First-principles data

Compound  Space group  Case  Method  Remark  Result
LaCr2Si2C  P4/mmm  (101) surface plane, top layer a half layer of CrC, then Si  DFT (r2SCAN)  -  average surface stress (f_xx + f_yy)/2 (positive in tension) 0.2 N/m
La3SbO3  C2/m  (010) surface, ending in La3SbO3 over La3SbO3  DFT (r2SCAN)  -  change in distance of the outermost La atoms from the slab midplane on relaxation -0.13 angstrom; change in distance of the outermost Sb atoms from the slab midplane on relaxation -0.03 angstrom
CuPt-ordered InGaP2  -  H interstitial, in the growth that favours it most  r2SCAN with HSE06 band edges  -  formation energy E_f of the defect with charge +1 for a Fermi level at the top of the valence band 0.90 eV; formation energy E_f of the defect with charge 0 for a Fermi level at the top of the valence band 2.25 eV; formation energy E_f of the defect with charge -1 for a Fermi level at the top of the valence band 3.15 eV
SrBiO2Br  Cmcm  antisite Sr on the Bi sublattice, in the growth that favours it most  r2SCAN with HSE06 band edges  further charges may be stable  formation energy E_f of the defect with charge +1 for a Fermi level at the top of the valence band 1.05 eV; formation energy E_f of the defect with charge 0 for a Fermi level at the top of the valence band 0.93 eV; formation energy E_f of the defect with charge -1 for a Fermi level at the top of the valence band 2.01 eV
Sr2NF  Fd-3m  (210) surface, ending in Sr over Sr2N2F2  DFT (r2SCAN)  -  γ_surf 0.8 J/m²
hcp Ho  P63/mmc  (10-10) surface, ending in Ho over Ho  DFT (r2SCAN)  -  change in distance of the outermost Ho atoms from the slab midplane on relaxation -0.09 angstrom
Sb1.75Rh0.25Se3  P1  random alloy  hybrid DFT (HSE06)  The cell didn't keep the structure that is given, since its atoms moved up to 1.3 Å from their sites, so its values are those of a distorted form  theoretical electronic band gap 0.9 eV
calcium diantimonide  P21/m  (001) surface plane, top layer Sb, then Ca  r2SCAN+rVV10  -  change in distance of the outermost Sb atoms from the slab midplane on relaxation -0.29 angstrom